DFT results

dielectric-dependent PBE0 gives 4H-SiC covered by Mg0.7Si0.3O1.3 (remark: a learned potential made the glass) a theoretical insulator gap of 7.026 eV.
r2SCAN+rVV10 gives Ia-3 La2O3(110) on Im-3m Mo(110) (remark: this method missed its lab check) a static permittivity of the film along the normal of 16.7.
r2SCAN+rVV10 with dielectric-dependent hybrid r2SCAN band edges gives cubic BeSe(110)/tetragonal CuAlS2(110), lattice match 2 (remark: this method missed its lab check) a valence offset (film less substrate) of -0.42 eV and a conduction offset (film less substrate) of 0.05 eV.
r2SCAN with HSE06 band edges predicts that InNb in contact with HfO2 (remark: a learned potential made the glass; doubtful) has a hole barrier of 3.991 eV.
r2SCAN+rVV10 gives tetragonal CuAlSe2(110)/cubic K2PdCl6(110) a work of separation of 0.59 J/m², a shortest distance across of 2.14 Å and an interface dipole of -1.07 eV.
r2SCAN+rVV10 gives cubic InAs(110)/cubic GeTe(110) a work of separation of 0.76 J/m², a shortest distance across of 2.76 Å and an interface dipole of -0.16 eV.
r2SCAN gives HfSi on top of Si(110), with Ga segregation an interface energy of 1.35 J/m².
r2SCAN+rVV10 with HSE06 band edges predicts that the Pb(111)–MgSiN2(010) (β-NaFeO2 structure) interface has an electron barrier of 2.79 eV.
r2SCAN+rVV10 predicts that F-43m CdS(110) on F-43m GaAs(110) has a valence offset (film less substrate) of -1.23 eV.
In the lab, Sm on GaAs shows a Schottky barrier for electrons of 0.75 eV (film, 1e+16 carriers per cm³, MOCVD-grown GaAs, metal deposited in UHV, I-V). r2SCAN with HSE06 band edges gives Sm on top of GaAs(110) (remark: this method failed a lab check: a barrier's change between two contacts on one III–V crystal; this method failed a lab check: a barrier's change between two nitrides or other such compounds on Si or Ge; 4f levels left out) an electron barrier of 0.66 eV and a hole barrier of 0.57 eV.
r2SCAN with HSE06 band edges predicts that ScCu on top of Si(111) (remark: this method failed its lab check) has an electron barrier of 0.19 eV and a hole barrier of 0.93 eV.
r2SCAN with HSE06 band edges gives largely disordered Be3Nb in contact with HfO2, interfacial oxygen 2 nm⁻² (remark: a learned potential made the glass; doubtful) a hole barrier of 4.233 eV.
r2SCAN+rVV10 gives the Ag(001)–ZrSi2(001) (C49 structure) interface a work of separation of 2.06 J/m², a work of adhesion (at most twice the metal's surface energy) of 2.06 J/m², a contact angle of 54 degrees and a spacing of 1.87 Å.
r2SCAN+rVV10 predicts that trigonal La2O3(0001)/trigonal SrMg2N2(0001) has a work of separation of 0.87 J/m², a shortest distance across of 2.00 Å and an interface dipole of -0.14 eV.
r2SCAN with HSE06 band edges gives Sc3CoC4 on top of Ga2AsSb(001) (remark: this method failed its lab check) an electron barrier of -0.03 eV and a hole barrier of 0.44 eV.
HSE06 with r2SCAN's spin-orbit shift predicts that a PtS2/WS2 van der Waals heterostructure has a theoretical lower sheet's gap of 2.044 eV and a theoretical upper sheet's gap of 2.621 eV.